macedonite (lead(II) titanate), +0.8% [110] uniaxial strain by r²SCAN (remark: doubtful) -> average electron effective mass 0.92 mₑ
AlB3N4 in Imm2 by r2SCAN+D3(BJ) -> average electron effective mass 0.64 mₑ
4H-carborundum, ε_biax = -1.2% in the (0001) plane by DFT-LDA -> average electron effective mass 0.35 mₑ; vs experiment: unstrained SiC (4H, P63mc): electron mass = 0.4 m_e (per valley with 3 valleys, used for Richardson constant on (0001))
double perovskite InKCs2F6, +3% [110]/[001] shear strain by GGA-PBE -> average electron effective mass 0.57 mₑ
CsCu2Br3 in Cmcm, -0.5% uniaxial strain along [010] by GGA-PBEsol -> average electron effective mass 0.31 mₑ
wurtzite CdS in P63mc by PBE+D3 -> average electron effective mass 0.12 mₑ; vs experiment: electron mass = 0.2 m_e (0 K)
Ga2ScYO6 in R3, rhombohedral by mBJ -> average electron effective mass 0.58 mₑ
InCu2ScO4 in C2/m, monoclinic by r²SCAN -> average electron effective mass 0.53 mₑ
SbSI (antimony sulphoiodide) in Pnma, orthorhombic, +4.5% [010]/[100] shear strain by PBE+D3(BJ) -> average electron effective mass 0.33 mₑ
ScGe2SbTe5 in P3m1, -1.5% biaxial strain in the (0001) plane by rev-vdW-DF2 -> average electron effective mass 0.47 mₑ
Li2Na2OS in R3m, rhombohedral by r²SCAN -> average electron effective mass 0.42 mₑ
defect pyrochlore silver tantalate, ε_biax = -2.4% in the (110) plane by GGA-PBE -> average electron effective mass 0.42 mₑ